Computed values

titanium disilicide (space group Cmcm, orthorhombic), V_Ti–O complex, O next to 3 Si
functional: DFT-r2SCAN
q_Bader(O): -1.75 e
QTAIM atomic basin volume of O: 11.4 Å³

gas-phase ion-pair formation e⁻ + GaEtCl → GaEt⁺ + Cl⁻ + e⁻
functional: ωB97M-V//ωB97X-D3(BJ)
remark: not checked against measurements
minimum energy thermochemically required for the reaction at 0 K: 6.78 eV

LaRhSn (space group P6̄2m, hexagonal), r2SCAN structure
functional: r²SCAN+SOC
Sharvin conductance per unit area through the (0001) plane: 0.411 ×10¹⁵ S/m²
Sharvin conductance per unit area through the (101̄0) plane: 0.328 ×10¹⁵ S/m²
Sharvin conductance per unit area through the (112̄0) plane: 0.330 ×10¹⁵ S/m²
Sharvin conductance per unit area through the (101̄1) plane: 0.378 ×10¹⁵ S/m²

Pt(111) surface, no adsorbates or surface termination groups, reaction MoO2Cl2 → MoO2Cl* + Cl* (dissociative adsorption), 1.07 nm² cell
functional: r²SCAN+rVV10
remark: its electronic state is in doubt; the saddle covers only a later part of the step; the saddle may be that of another motion
zero point energy correction to the activation barrier from the path's start: -0.01 eV
ZPE contribution to the saddle-point energy relative to the separated reactants: 0.00 eV

aqueous cleavage of the Si-O bond of SiF2-O in the ring SiF2O(SiH2O)2 (a cluster model of strained SiO2) by acid hydrolysis with H3O⁺, 3 further explicit waters, etchant at 1 mol/L, an alternative to the lowest path found, associative path
functional: ωB97M-V/C-PCM//B3LYP-D4
remark: this method missed its lab check; probably too high, as the hydronium must stay beside the bond
Gibbs free energy barrier at 25 °C (largest rise from the reactants or any preceding minimum): 92.7 kJ mol⁻¹

hydroxylated monoclinic ZrO2(-111), with 4.5 bridging OH per nm², reaction O-H* + HfI4 → O-HfI3* + HI, 1.33 nm² cell, gas at 10 Pa
functional: transition-state theory on rev-vdW-DF2//r²SCAN+rVV10
remark: not checked against measurements; other bonds change too
Ea,des of the gaseous product at 250 °C (Arrhenius): 0.44 eV
log10 k in s⁻¹ for the product desorption step at 250 °C: 11.0

ditungsten carbide (space group P3̄1m, trigonal), Al in solid solution, rich limits set by the pure elements or spontaneous vacancies, ignoring other compounds
functional: optB86b-vdW on r²SCAN geometries
remark: not checked against measurements
equilibrium Ea for interstitial diffusion from the ground-state site, W-rich: 5.30 eV
equilibrium Ea for interstitial diffusion from the ground-state site, C-rich: 5.38 eV

amorphous HfO2 on amorphous InGa3Zn2O8, In atom (bonded to 4 O at 2.09 to 2.36 Å and 1 In at 2.99 Å; 1.9 Å from the defect's centre; 3.5 Å into the amorphous InGa3Zn2O8 from the interface) at an O vacancy (charge 0; 4.1 Å into the amorphous InGa3Zn2O8 from the interface) in a stack
functional: HSE06 ΔSCF
remark: atoms' shifts narrowly missed their lab check; one small model of the interface; includes a wider rearrangement of the stack
In 3d chemical shift from the average binding energy in the bulk-like region of the amorphous InGa₃Zn₂O₈ in the absence of the defect: -0.51 eV

BaZrO₃ (perovskite), stress-free, space group I4/mcm, pseudocubic axes a ≤ b ≤ c
functional: DFT (LDA)
remark: the same calculation in PBEsol on the r2SCAN+rVV10 structure missed its lab check
optical dielectric constant along the a axis: 4.91
ε∞ along b: 4.91
ε^∞_cc: 4.97

a parallel bilayer of BN midway between Ab Bc and Ab Ca stacking, under a vertical pressure of 2 GPa, sites lettered from the bottom, anions in capitals
functional: r²SCAN+rVV10
remark: not checked against measurements
energy (enthalpy) relative to Ab Bc stacking: 7.00 meV per unit cell
perpendicular distance between facing atomic planes of neighbouring layers: 3.181 Å

Li + Ga system (two neutral atoms in free space), lowest electronic state found, classical scattering by the repulsive part of the potential, by centre-of-mass energy
functional: scalar-relativistic Hartree-Fock
remark: not checked against measurements
momentum transfer cross-section σmt at a collision energy of 100 eV: 1.64 Å²
momentum transfer cross-section σmt at a collision energy of 300 eV: 0.828 Å²
momentum transfer cross-section σmt at a collision energy of 1000 eV: 0.324 Å²
momentum transfer cross-section σmt at a collision energy of 3000 eV: 0.124 Å²

tetragonal (P42/nmc) Hf₀.₅Zr₀.₅O₂ co-doped with Gd on 12.5% and Ge on 6.25% of the cation sites, with compensating vacancies on 3.12% of the O sites, stress-free, one quasi-random Hf13Zr13Gd4Ge2O62 cell
functional: DFT-r2SCAN
remark: not checked against measurements; the tetragonal cell is distorted, and is tetragonal only on average
average high-frequency dielectric constant ε∞: 4.73

gas-phase dissociative electron attachment e⁻ + SnMe3(OSiMe3) → SnMe2(OSiMe3) + CH3⁻
functional: B2GP-PLYP-D3(BJ)//ωB97X-D3(BJ)
remark: not checked against measurements
minimum energy thermochemically required for the reaction at 0 K: 2.95 eV

Mo–O bond scission in MoO* to give Mo* and O* on C-modified Mo(110) (7.1 C adatoms per nm²), 1.12 nm² cell
functional: harmonic transition-state theory on rev-vdW-DF2
remark: this method missed its lab check on clean surfaces' barriers; the surface itself rearranges; the layer rearranges into a lower form than its reference; the layer has a lower arrangement that the search missed; the layer rearranges into a higher form than its reference, and a lower one may exist; the search may have missed a lower arrangement of the layer; may include a further rebuilding of the surface; only an estimate, as no saddle converged
log10(k_rev/s⁻¹) at 300 °C, per site at unit coverages: 5.0

amorphous phase of InGaZnO₄ (270 K/ps quench), O atom (bonded to 1 In, 1 Ga and 2 Zn; 3.68 Å from the defect) at interstitial H (charge -1; as a hydroxyl; nearest metals Ga at 2.4 Å, In at 2.5 Å, Zn at 2.6 Å, In at 2.7 Å and Zn at 2.7 Å)
functional: DFT-r2SCAN
remark: such values missed their lab check; a learned potential made the glass; it may ionize in a larger cell; metals trap two of the electrons, and in HSE06 such forms are almost never as stable as charge +1; includes a lasting rearrangement of the glass
C_Q(¹⁷O): 2.09 MHz
EFG asymmetry parameter η: 0.85

rock-salt MgO with 1 Be for Mg in 16 formula units, (001) film at +2% biaxial strain, space group Cm, pseudocubic axes a ≤ b, single domain at 0 K and fixed strain
functional: DFT-PBEsol
remark: not checked against measurements; r2SCAN+rVV10 missed a lab check of how strain shifts anatase's soft mode; r2SCAN+rVV10 misses the rise in permittivity seen in real (Be,Mg)O films
induced OOP polarization at 1 MV/cm (dielectrically softer sense): 0.72 μC/cm²
ESD (1 MV/cm, field normal to film, softer sense): 0.36 J/cm³

S + Au system (two neutral atoms in free space), lowest electronic state found, relative to the separate atoms
functional: scalar-relativistic LDA
remark: not checked against measurements
E_int at R = 0.3 Å: 7400.1 eV
E_int at R = 0.35 Å: 4972.5 eV
E_int at R = 0.4 Å: 3451.0 eV
E_int at R = 0.45 Å: 2443.5 eV
E_int at R = 0.5 Å: 1766.8 eV
E_int at R = 0.6 Å: 985.6 eV

amorphous Ga-Zn oxide (Ga:Zn = 1:5), O atom (bonded to 4 Zn; 3.45 Å from the defect) at interstitial H (charge -1; as a hydroxyl; nearest metals Zn at 2.5 Å, Zn at 2.6 Å, Zn at 2.7 Å, Zn at 3.0 Å and Zn at 3.0 Å)
functional: LAK on r²SCAN geometries
remark: such values missed their lab check; a learned potential made the glass; it may ionize in a larger cell; metals trap two of the electrons, and in HSE06 such forms are almost never as stable as charge +1
C_Q(¹⁷O): 1.97 MHz

HfCl4 adsorbed on GaN(10-10), with one F on each top Ga and one H on each top N, coverage 1.01 per nm², reacted: HfFCl4 (with F from the surface, on F and Ga)
functional: RPBE-D3//r²SCAN+rVV10
remark: not checked against measurements; other products may be lower
reactive adsorption energy from the gas (negative if exothermic): -1.30 eV

amorphous Si₃N₄, surface groups: 4.3 NH₂/nm² + 4.3 NH/nm², reaction N-H* + SiH(NMe2)3 → N-SiH(NMe2)2* + HNMe2 (SiH(NMe2)3 = tris(dimethylamino)silane), 1.16 nm² cell, gas at 10 Pa
functional: transition-state theory on HSE06-D3(BJ)//r²SCAN+rVV10
remark: r2SCAN+rVV10 missed its lab check on sticking probabilities; its edge-sharing tetrahedra may be unusually reactive; one patch of a glass that a learned potential made; the slab has a lower form
log10(k_rev/s⁻¹) at 250 °C: -2.4
log10 of the reaction probability per impingement at T = 250 °C: -10.8

gaseous Ti(NMe2)(OH)2⁻, singlet, anion of: (dimethylamido)dihydroxotitanium
functional: ωB97X-D3(BJ)
remark: a ground state's spin is unsure
zero-point energy: 2.843 eV

gas-phase reaction InEt2(hmds) + NH3 → InEt(NH2)(hmds) + C2H6, hmds: bis(trimethylsilyl)amido
functional: transition-state theory on ωB97M(2)//PBE0-D3(BJ)
remark: not checked against measurements; the barrier from the reactants' complex may be much higher
log10 k_eff (s⁻¹) per molecule at 100 Pa co-reactant pressure and 200 °C: -7.9
log10 k_eff (s⁻¹) per molecule at 100 Pa co-reactant pressure and 300 °C: -6.1
log10 k_eff (s⁻¹) per molecule at 100 Pa co-reactant pressure and 400 °C: -4.9

(Be, Si)-codoped w-AlN with Be on 12.5% and Si on 12.5% of cation sites, stress-free, one quasi-random Al36Be6Si6N48 cell, lowest unconstrained path found for polarization reversal in 48 formula units
functional: r²SCAN+rVV10
VTS per cation: 20.20 Å³
c/a ratio at the transition state: 1.626
calculated VBM–CBM gap (at the transition state): 3.91 eV

gaseous InF2, name: indium difluoride
functional: ωB97M-V//ωB97X-D3(BJ)
energy change on structural relaxation of the cation after vertical ionization: -1.12 eV
E(anion, optimized) − E(anion, neutral geometry): -0.41 eV

Ru(0001), with a full layer of H in fcc hollows, N atom (in C11H24HfN3, which has no bond to the surface; bonded to 2 C and Hf; one of 2 alike) of reacted HfCp(NMe2)3 (turned into C11H24HfN3 (with H from the slab, with no bond to the surface)), coverage 0.99 per nm²
functional: r²SCAN ΔSCF on r²SCAN+rVV10 geometries
remark: not checked against measurements; other products may be lower
initial-state part of the N 1s shift (relative to N bonded to 2 C and Hf in gaseous HfCp(NMe2)3, after adding the adsorbate-free surface's work function): 2.65 eV

gas-phase dissociation GaCl2(dmp)⁺ → GaCl(dmp) + Cl⁺, dmp: 3-dimethylaminopropyl
functional: ωB97M-V//ωB97X-D3(BJ)
remark: not checked against measurements
0 K dissociation energy: 9.14 eV

Mo_5 on TiN(111) whose next N layer is fully replaced by O, unreacted with the surface
functional: r²SCAN+rVV10
remark: this method missed its lab check; the program warned about an electronic state; an idealized termination
energy of the heaped or upright form less the flat-lying form: -0.70 eV

a-InGaZnO (In:Ga:Zn = 4:2:3), Ga atom (bonded to 4 O; 3.12 Å from the defect) at interstitial H (charge -1; as a hydroxyl; nearest metals Zn at 2.6 Å, In at 2.6 Å, In at 2.7 Å, Ga at 2.8 Å and Ga at 3.1 Å)
functional: DFT-r2SCAN
remark: not checked against measurements; a learned potential made the glass; it may ionize in a larger cell; metals trap two of the electrons, and in HSE06 such forms are almost never as stable as charge +1; without the cell's charged background, about 0.2 eV higher per unit of positive charge; with the core hole its sign may differ
initial-state ΔBE(Ga 1s) vs. the Ga mean in the defect-free film: -0.14 eV
Ga 1s binding energy shift in the initial-state approximation, relative to the same atom without the defect: 0.10 eV

the transition state of the gas-phase ligand exchange Ir(acac)(CO)2 + AlH3 → IrH(CO)2 + AlH2(acac), singlet path, step 2 of 2; acac: acetylacetonate
functional: ωB97X-D3(BJ)
separation of the aluminum and oxygen atoms between which the reaction forms a bond: 1.85 Å
Al-O MBO (bond formed on reaction): 0.84

amorphous TiO2 with 4.1 OH per nm², carrying the product of Ru(dmbd)(CO)3 → Ru(dmbd)(CO)2* + CO, reaction Ru(dmbd)(CO)2* + H2 → Ru(dmbd)(CO)2(H2) (which leaves the surface), 1.46 nm² cell, gas at 10 Pa
functional: transition-state theory on HSE06-D3(BJ)//r²SCAN+rVV10
remark: not checked against measurements; one patch of a glass that a learned potential made
common logarithm of the net per-site reaction rate in s⁻¹ at 150 °C, competition from other reactions ignored: -1.3
common logarithm of the net per-site reaction rate in s⁻¹ at 250 °C, competition from other reactions ignored: -0.3
common logarithm of the net per-site reaction rate in s⁻¹ at 350 °C, competition from other reactions ignored: 0.5
common logarithm of the net per-site reaction rate in s⁻¹ at 450 °C, competition from other reactions ignored: 1.0

Si2H6 adsorbed on Ni-terminated δ-Ni2Si(100) (axes b < a < c)
functional: RPBE//rev-vdW-DF2
remark: the same calculation in rev-vdW-DF2 missed its lab check on binding energies
free energy of adsorption with harmonic vibrational contributions at 200 °C and 10 Pa: -0.77 eV
free energy of adsorption with harmonic vibrational contributions at 300 °C and 10 Pa: -0.49 eV
free energy of adsorption with harmonic vibrational contributions at 400 °C and 10 Pa: -0.21 eV

a-WO₃ with 4.1 OH/nm² (W native oxide model), reaction hexyne → C6H9* + H* (by C-H scission; hexyne = 3-hexyne), 1.46 nm² cell, gas at 10 Pa
functional: transition-state theory on HSE06-D3(BJ)//r²SCAN+rVV10
remark: r2SCAN+rVV10 missed its lab check on sticking probabilities; a lower path may exist; a spin crossing wasn't calculated; its electronic state is in doubt; one patch of a glass that a learned potential made; with estimated vibrations
decadic logarithm of the rate coefficient in s⁻¹ for reaction out of the adsorbed state at 250 °C: -5.4